MoGeO2 (R-3m), (11-20) slab, 8.4 Å thick by r²SCAN → density of states within about 0.2 eV of the Fermi level 0.261 states/eV per atom
Zr2N (I4_1/amd), (001) slab, 9.5 Å thick by r2SCAN+SOC → density of states within about 0.2 eV of the Fermi level 0.464 states/eV per atom
Ti3Nb2C4 (C2/m), (001) slab, 6.5 Å thick by r2SCAN+SOC → density of states within about 0.2 eV of the Fermi level 0.743 states/eV per atom
VRh3 (Pm-3m), (311) slab, 5.7 Å thick by HSE → density of states within about 0.2 eV of the Fermi level 0.678 states/eV per atom
Ti2MoGe6 (C222), (001) slab, 6.7 Å thick by HSE → density of states within about 0.2 eV of the Fermi level 0.574 states/eV per atom
TaNbW6 (Imm2) by HSE → density of states within about 0.2 eV of the Fermi level 0.299 states/eV per atom
Pt5Cu (P4/mmm), (110) slab, 5.8 Å thick by GGA-PBEsol (remark: doubtful) → density of states within about 0.2 eV of the Fermi level 1.591 states/eV per atom
Cu5In (P-62m), (10-10) surface, 11.9 Å film by GGA-PBEsol (remark: doubtful) → density of states within about 0.2 eV of the Fermi level 0.426 states/eV per atom